{"compound": "Si", "space_group": "Fd-3m", "system": "ordered alloy with Sb on 1 of 16 Si sites, neutral Si15Sb cell of symmetry F-43m, in tension along [111], other stresses relaxed", "method": "HSE06 on r2SCAN geometries", "remark": "on a coarse k-mesh that may miss the band edges", "energy gap E_g at the strain where the r2SCAN stress is largest (top of the filled states to bottom of the empty states, vanishing if the solute adds free electrons or holes) [eV]": 0.00}
{"compound": "AlN", "space_group": "P6_3mc", "system": "periodically ordered alloy containing 1 B_Al per 6 Al lattice sites, wurtzite structure, neutral Al5BN6 cell of symmetry P31m, in shear on (10-10) along [-12-10], other stresses relaxed", "method": "HSE06 on r2SCAN geometries", "remark": "on a coarse k-mesh that may miss the band edges", "energy gap E_g at the strain where the r2SCAN stress is largest (top of the filled states to bottom of the empty states, vanishing if the solute adds free electrons or holes) [eV]": 4.98}